1. Si2N2O [Cmc21], Al on Si's site: r2SCAN acceptor ionization energy (0/-1) 0.36 eV
2. CdBeO2(102) slab [I-42d, no. 122], outermost layer O, subsurface Cd2Be2O2: r2SCAN direction-averaged surface stress (tensile positive) -0.4 N/m
3. rock-salt CdS [Fm-3m, no. 225], Cd_{i}, defect formation energy minimized over growth conditions: r2SCAN with HSE06 band edges (remark: further charges may be stable) ΔH_f (E_F = E_VBM + E_g/2) 0.52 eV
4. Po [Pm-3m, no. 221]: r2SCAN+rVV10 shortest Po–Po distance 3.32 Å
5. Na2HfSi2O7 [P-1, no. 2], Al_{Si}, 2i, frac. coords. 0.27 0.85 0.85, growth conditions minimizing the defect's E_form: r2SCAN with HSE06 band edges ΔE_f(q = +2) with the Fermi energy at the VBM 1.21 eV, ΔE_f(q = 0) with the Fermi energy at the VBM 1.57 eV, ΔE_f(q = -1) with the Fermi energy at the VBM 3.34 eV
6. Cd4TeSe2S [I-42m, no. 121], F_{Se}, defect formation energy minimized over growth conditions: r2SCAN+rVV10 with HSE06 band edges (remark: further charges may be stable) ΔH_f (E_F = E_VBM + E_g/2) 0.78 eV
7. Ag2MgInF7(013) slab [Imma, no. 74], outermost layer 2 F, subsurface F, from the bulk band edges: r2SCAN EA 4.76 eV
8. Cu2In2TeS3 [C2], N on Te's site, in the growth that favours it most: r2SCAN with HSE06 band edges ΔH_f (E_F = E_VBM + E_g/2) 2.74 eV